Computed values

Calculations on the (121) surface of K2ZnO2 (Ibam, orthorhombic) with r²SCAN yield a surface energy of 0.45 J/m2.
With r²SCAN, we obtain for the (111) surface of CaMoN3 (C2/m, monoclinic) a surface energy of 0.84 J/m2.
Calculations on the (0001) surface of BiCuP2Se6 (P-31c, trigonal) with r2SCAN+rVV10 yield a surface energy of 0.14 J/m2.
Calculations on the (113) surface of Mo2BeB (Amm2, orthorhombic) with r²SCAN yield a surface energy of 3.56 J/m2.